Simulation summary

When the nearest metal to an H on metal at an O vacancy holding one H (charge +1) in amorphous In-Ga-Zn-O (In:Ga:Zn = 2:3:1) is calculated with LAK ΔSCF on r2SCAN geometries (remark: not checked against measurements; a learned potential made the glass; without the cell's charged background, about 0.2 eV higher per unit of positive charge; some sites include a lasting rearrangement of the glass), the average Ga 2p chemical shift at 20 gallium sites from the mean gallium binding energy in the defect-free film is 0.12 eV, the minimum Ga 2p core-level binding-energy shift over 20 Ga sites (relative to the Ga mean in the defect-free film) is -0.60 eV, the Ga 2p BE shift vs. the defect-free film's Ga mean (highest of 20 sites occupied by Ga) is 0.66 eV, the chemical shift of the Ga 2p binding energy with respect to its average in the defect-free film, averaged over the 13 Ga atoms bound to 3 O and 1 H is 0.12 eV and the chemical shift of the Ga 2p binding energy with respect to its average in the defect-free film, averaged over the 7 Ga atoms bound to 4 O and 1 H is 0.11 eV.
When a Ga atom (neighbours O at 1.82, 1.87, 1.88, 2.08 and 2.28 Å; nearest metal Zn at 2.90 Å; 2.42 Å from the defect) at interstitial H (charge +1; as a hydroxyl; nearest metals Zn at 2.4 Å, Ga at 2.4 Å, Zn at 2.4 Å, Ga at 2.6 Å and Zn at 3.0 Å) in amorphous gallium-zinc oxide (1:1 Ga:Zn) is calculated with r2SCAN ΔSCF (remark: not checked against measurements; a learned potential made the glass; without the cell's charged background, about 0.2 eV higher per unit of positive charge), the Ga 2p core-level binding energy shift relative to the Ga average in the defect-free film is 0.73 eV.
We ran r2SCAN ΔSCF on a Ga atom (neighbours O at 1.84, 1.85, 1.90 and 2.28 Å; H at 1.59 Å; nearest metal Ga at 2.99 Å; 1.59 Å from the defect) at an O vacancy holding one H (charge +1; as H on metal; the missing O was bonded to 3 Ga; nearest metals Ga at 1.8 Å, Ga at 2.0 Å, Ga at 2.1 Å, Ga at 3.1 Å and Ga at 3.6 Å) in amorphous In-Ga oxide (In:Ga = 1:5) (remark: not checked against measurements; a learned potential made the glass; without the cell's charged background, about 0.2 eV higher per unit of positive charge) and found that its Ga 2p core-level binding energy shift relative to the Ga average in the defect-free film is -0.42 eV.
We ran r2SCAN ΔSCF on HSE06 geometries on a Ga atom (bonded to 5 O at 1.80 to 2.19 Å; 4.1 Å from the defect's centre; 0.9 Å into the amorphous InGaZnO4 from the interface) at C on O's site with added H (charge +7; 4.5 Å into the amorphous InGaZnO4 from the interface) in a stack of amorphous SiO2 on amorphous InGaZnO4 (remark: atoms' shifts narrowly missed their lab check; one small model of the interface; includes a wider rearrangement of the stack; an unsure alignment; atoms move off their sites) and found that its EB − ⟨EB⟩ for Ga 2p (average taken inside the amorphous InGaZnO4 without the defect) is 1.62 eV.